First-principles data

We ran HSE06 hybrid DFT on Ti on Ga's site in wurtzite GaN (P63mc) and found that its distance from the Ti atom to its nearest neighbour, N (charge +1) is 1.91 Å, its displacement of the Ti atom from the lattice site (charge +1) is 0.03 Å, its distance from the Ti atom to its nearest neighbour, N (charge 0) is 1.97 Å and its displacement of the Ti atom from the lattice site (charge 0) is 0.07 Å.
We ran r2SCAN+rVV10 on substitutional titanium on the boron site in hexagonal BN and found that its distance from the Ti atom to its nearest neighbour, N (charge +1) is 1.82 Å, its displacement of the Ti atom from the lattice site (charge +1) is 0.99 Å, its distance from the Ti atom to its nearest neighbour, N (charge 0) is 1.90 Å, its displacement of the Ti atom from the lattice site (charge 0) is 1.19 Å, its distance from the Ti atom to its nearest neighbour, N (charge -1) is 1.93 Å and its displacement of the Ti atom from the lattice site (charge -1) is 1.30 Å.
When substitutional titanium on the gallium site in monoclinic ordered Ga0.125Al0.875N (Cm, no. 8) (atomically ordered alloy) is calculated with r2SCAN meta-GGA, the distance from the Ti atom to its nearest neighbour, N (charge +1) is 1.93 Å, the displacement of the Ti atom from the lattice site (charge +1) is 0.04 Å, the distance from the Ti atom to its nearest neighbour, N (charge 0) is 1.98 Å, the displacement of the Ti atom from the lattice site (charge 0) is 0.12 Å, the distance from the Ti atom to its nearest neighbour, N (charge -1) is 2.06 Å and the displacement of the Ti atom from the lattice site (charge -1) is 0.26 Å.